Computed values

Calculations on InMg2AgSe4 in Pmn2_1 (temperature: 300) with Boltzmann equation in PBEsol yield a mean κ_L at 300 K (BTE, PBEsol) of 1.69 W m-1 K-1, a phonon thermal conductivity κ_ph in the direction where it is lowest, from the Boltzmann equation with the PBEsol functional at 300 K of 1.48 W m-1 K-1, a PBEsol-BTE phonon thermal conductivity anisotropy factor (maximum/minimum) at T = 300 K of 1.24, a mean frequency-normalised phonon broadening at 300 K from Boltzmann transport with the PBEsol functional of 2.29 % and an interband tunnelling share of κ_lat at 300 K (Boltzmann equation, PBEsol functional) of 6.27 %.